Within r2SCAN+U, AlScCoO₄ [Imma, No. 74] is found to have a density ρ of 4.32 g/cm3 and an energy above the lowest-energy combination of other phases of 64 meV/atom.
Within r²SCAN, PdCdCs₂Cl₆ [Fm3̄m, No. 225] is found to have an energy above the lowest-energy combination of other phases of 32 meV/atom.